Computed values

1. the gas-phase dissociative electron attachment e⁻ + SbMe2(NiPr2) → SbMe2⁻ + NiPr2: PBE0-D3(BJ)//ωB97X-D3(BJ) (remark: not checked against measurements) 0 K thermochemical threshold energy 1.30 eV
2. dissociative electron attachment to gas-phase AsCl2(NiPr2) producing AsCl2⁻ and NiPr2: B2GP-PLYP-D3(BJ)//ωB97X-D3(BJ) (remark: not checked against measurements; a ground state's spin is unsure) 0 K thermochemical threshold energy 0.90 eV
3. gas-phase dissociative ionization e⁻ + Ru(NMe2) → Ru + NMe2⁺ (rearranged) + 2 e⁻: r²SCAN-D4//ωB97X-D3(BJ) (remark: not checked against measurements; an atom's spin-orbit lowering may be too small) 0 K thermochemical threshold energy 8.29 eV
4. the gas-phase dissociative ionization e⁻ + Si(OMe)3(acac) → Si(OMe)2(acac)⁺ + OCH3 + 2 e⁻, acac: acetylacetonato: PBE0-D3(BJ)//ωB97X-D3(BJ) (remark: not checked against measurements) 0 K thermochemical threshold energy 8.32 eV
5. gas-phase dissociative ionization e⁻ + Ti(NMe2)3(SMe) → Ti(NMe2)2(SMe) + NMe2⁺ (rearranged) + 2 e⁻: ωB97M-V//ωB97X-D3(BJ) (remark: not checked against measurements) 0 K thermochemical threshold energy 9.02 eV
6. [M − Me-amd]⁺ EI channel of gas-phase Mg(OH)(Me-amd), e⁻ + Mg(OH)(Me-amd) → Mg(OH)⁺ + Me-amd + 2 e⁻, Me-amd: N,N'-dimethylacetamidinato: CCSD(T)//ωB97X-D3(BJ) (remark: not checked against measurements) 0 K thermochemical threshold energy 11.81 eV
7. the gas-phase dissociative ionization e⁻ + P(NH2)(NHtBu)2 → P(NHtBu)2 + NH2⁺ + 2 e⁻: B2GP-PLYP-D3(BJ)//ωB97X-D3(BJ) (remark: not checked against measurements) 0 K thermochemical threshold energy 14.43 eV
8. gas-phase dissociative electron attachment e⁻ + BMe2Ph → BMePh + CH3⁻: r²SCAN-D4//ωB97X-D3(BJ) (remark: not checked against measurements) 0 K thermochemical threshold energy 4.20 eV
9. the gas-phase dissociative ionization e⁻ + InMe2(SiMe3) → InMe2⁺ + SiMe3 + 2 e⁻: CCSD(T)//ωB97X-D3(BJ) (remark: not checked against measurements) 0 K thermochemical threshold energy 8.53 eV
10. the gas-phase ion-pair formation e⁻ + MoFCl5 → MoFCl4⁺ + Cl⁻ + e⁻: CCSD(T)//ωB97X-D3(BJ) (remark: not checked against measurements; some of this molecule's thresholds have a large triples correction) 0 K thermochemical threshold energy 7.08 eV
11. gas-phase dissociative electron attachment e⁻ + RhCp(CO)(NCMe) → Rh(CO)(NCMe)⁻ (rearranged) + Cp, NCMe: acetonitrile: PBE0-D3(BJ)//ωB97X-D3(BJ) (remark: not checked against measurements) 0 K thermochemical threshold energy 1.31 eV
12. the gas-phase dissociative ionization e⁻ + GeCl3(NCO) → GeCl2(NCO) + Cl⁺ + 2 e⁻: CCSD(T)//ωB97X-D3(BJ) (remark: not checked against measurements) 0 K thermochemical threshold energy 16.82 eV
13. gas-phase ion-pair formation e⁻ + PH2(NMe2) → PH2⁻ + NMe2⁺ (rearranged) + e⁻: B2GP-PLYP-D3(BJ)//ωB97X-D3(BJ) (remark: not checked against measurements) 0 K thermochemical threshold energy 7.38 eV
14. dissociative electron attachment to gas-phase ZrF4(OH2) producing ZrF4⁻ and H2O: CCSD(T)//ωB97X-D3(BJ) (remark: not checked against measurements) 0 K thermochemical threshold energy 0.16 eV
15. the gas-phase dissociative ionization e⁻ + TiCl3(OEt) → TiCl3⁺ + OEt + 2 e⁻: CCSD(T)//ωB97X-D3(BJ) (remark: not checked against measurements; some of this molecule's thresholds have a large triples correction; a structure keeps a stray imaginary mode) 0 K thermochemical threshold energy 13.21 eV
16. the gas-phase dissociative ionization e⁻ + ScCp2H → ScCp2⁺ + H + 2 e⁻: ωB97M-V//ωB97X-D3(BJ) (remark: not checked against measurements) 0 K thermochemical threshold energy 8.05 eV